Simulation summary

| compound | symmetry | method | remark | formation energy [eV/atom] |
|---|---|---|---|---|
| NiRbSe<sub>2</sub> | I-4m2, #119 | PET-OMat-S (machine-learned potential) | - | -0.5 |
| Hf<sub>2</sub>MgC | R3m, #160 | r2SCAN-L | doubtful: it includes the strain energy of another functional's geometry | -0.5 |
| PtTiSi | P6<sub>3</sub>mc, #186 | DFT (PBEsol) | - | -1.0 |
| SnPdTi<sub>6</sub> | Pm-3, #200 | mBEEF | - | -0.4 |
| Au<sub>5</sub>Ba | F-43m, #216 | DFT (r2SCAN) | - | -0.4 |
| Bi<sub>3</sub>Sn<sub>4</sub>In<sub>4</sub>Sb | P-43m, #215 | hybrid DFT (HSE06) | - | 0.2 |
| Pd<sub>5</sub>RuGeSi<sub>2</sub> | Amm2, #38 | AM05 | doubtful: it includes the strain energy of another functional's geometry | -0.6 |
| CaYSe2 | P4/mmm | SG4 | - | -1.9 |